DFT results

Calculations on Zr₂Te in C2/m, No. 12 with DFT (r2SCAN) yield an elastic constant C44 of 70.3 GPa, an elastic constant C55 of 45.1 GPa, an elastic constant C66 of 10.0 GPa, an elastic constant C15 of -10.0 GPa, an elastic constant C25 of -6.5 GPa and an elastic constant C35 of 10.2 GPa.
With DFT (r2SCAN), we obtain for Zn₂PdTi₃ in Pmmm, No. 47 an elastic constant C11 of 215 GPa, an elastic constant C12 of 111 GPa, an elastic constant C13 of 52.7 GPa, an elastic constant C22 of 173 GPa, an elastic constant C23 of 119 GPa and an elastic constant C33 of 208 GPa.
Calculations on La4AsTe2Se in P2/m with r2SCAN+rVV10 yield an elastic constant C11 of 110 GPa, an elastic constant C12 of 34.1 GPa, an elastic constant C13 of 51.7 GPa, an elastic constant C22 of 111 GPa, an elastic constant C23 of 51.8 GPa and an elastic constant C33 of 94.3 GPa.
Calculations on Ga₂Zn₄La in Cmmm, No. 65 with DFT (r2SCAN) yield an elastic constant C44 of 59.6 GPa, an elastic constant C55 of 44.6 GPa and an elastic constant C66 of 48.9 GPa.
Calculations on Sn6Se5S in C2/m with r2SCAN+rVV10 yield an elastic constant C44 of 50.5 GPa, an elastic constant C55 of 50.9 GPa, an elastic constant C66 of 34.7 GPa, an elastic constant C15 of -22.7 GPa, an elastic constant C25 of 22.7 GPa and an elastic constant C35 of -0.2 GPa.
With DFT (r2SCAN), we obtain for Au₃Y₂La₃ in Immm, No. 71 an elastic constant C44 of 20.3 GPa, an elastic constant C55 of 18.0 GPa and an elastic constant C66 of 27.1 GPa.
With DFT (r2SCAN), we obtain for Ni₇Hf₃ in P-1, No. 2 an elastic constant C44 of 48.0 GPa, an elastic constant C55 of 74.3 GPa, an elastic constant C66 of 66.8 GPa, an elastic constant C14 of -9.9 GPa, an elastic constant C15 of -10.4 GPa and an elastic constant C16 of -21.4 GPa.
With DFT (r2SCAN), we obtain for IrRh₂La₄ in Fdd2, No. 43 an elastic constant C11 of 63.1 GPa, an elastic constant C12 of 51.3 GPa, an elastic constant C13 of 50.8 GPa, an elastic constant C22 of 86.8 GPa, an elastic constant C23 of 48.2 GPa and an elastic constant C33 of 83.4 GPa.
Calculations on PdPb₂Br₆ in P2₁/c, No. 14 with r2SCAN+rVV10 yield an elastic constant C11 of 40.8 GPa, an elastic constant C12 of 17.6 GPa, an elastic constant C13 of 26.7 GPa, an elastic constant C22 of 34.9 GPa, an elastic constant C23 of 26.1 GPa and an elastic constant C33 of 39.4 GPa.
With r2SCAN+rVV10, we obtain for SnY₂Te in I4₁/amd, No. 141 an elastic constant C11 of 156 GPa, an elastic constant C12 of 15.7 GPa, an elastic constant C13 of 15.9 GPa, an elastic constant C33 of 138 GPa, an elastic constant C44 of 23.4 GPa and an elastic constant C66 of 25.8 GPa.
Calculations on CsCl-type CaPd in Pm-3m with DFT (r2SCAN) yield an elastic constant C11 of 84.1 GPa, an elastic constant C12 of 49.8 GPa and an elastic constant C44 of 27.4 GPa.
Calculations on Cu₂PdNiSc₄ in R-3m, No. 166 with DFT (r2SCAN) yield an elastic constant C11 of 163 GPa, an elastic constant C12 of 82.3 GPa, an elastic constant C13 of 77.7 GPa, an elastic constant C33 of 166 GPa, an elastic constant C44 of 38.6 GPa and an elastic constant C14 of -4.3 GPa.
With r2SCAN+rVV10, we obtain for C₉H₁₃NO₆S in P2₁, No. 4 an elastic constant C46 of 1.8 GPa.
Calculations on GdKTe₄ in P4/nbm, No. 125 with r2SCAN+rVV10 yield an elastic constant C11 of 67.6 GPa, an elastic constant C12 of 39.0 GPa, an elastic constant C13 of 12.6 GPa, an elastic constant C33 of 37.4 GPa, an elastic constant C44 of 14.7 GPa and an elastic constant C66 of 45.1 GPa.
With DFT (r2SCAN), we obtain for MnY₂B₁₀ in Pbam, No. 55 an elastic constant C11 of 324 GPa, an elastic constant C12 of 145 GPa, an elastic constant C13 of 73.9 GPa, an elastic constant C22 of 332 GPa, an elastic constant C23 of 73.3 GPa and an elastic constant C33 of 424 GPa.
With r2SCAN+rVV10, we obtain for C₅H₄O₃ in P2₁/c, No. 14 an elastic constant C11 of 27.9 GPa, an elastic constant C12 of 12.5 GPa, an elastic constant C13 of 18.0 GPa, an elastic constant C22 of 24.4 GPa, an elastic constant C23 of 10.3 GPa and an elastic constant C33 of 17.7 GPa.